Task: estimate the PBEsol result for Ni₂Pt (C2/m).
Answer: magnetic moment 0.6 μB/atom

Q: What does PBEsol give for SnCdCu₂O₄ (P-3m1) (at 15 GPa)?
A: The magnetic moment is 0.1 μB/atom.

Q: What does PBEsol give for Nb₂VN₃ (P-3m1) (on the lattice of TiNb2N3)?
A: The magnetic moment is 0.0 μB/atom.

Q: What does WC+U give for MnSe (R-3m)?
A: The magnetic moment is 0.0 μB/atom.

Task: estimate the PBE result for AuCoFe₂ (P4/mmm) (-3% biaxial strain in the (110) plane).
Answer: magnetic moment 1.8 μB/atom

Task: estimate the LDA result for Ag₃Co₃Fe₂ (P4mm).
Answer: magnetic moment 1.2 μB/atom

Q: What does TPSS give for MoZrHf₂O₈ (Amm2)?
A: The magnetic moment is 0.2 μB/atom.

Task: estimate the PBE result for CoFe₆Mn (P4/mmm).
Answer: magnetic moment 2.0 μB/atom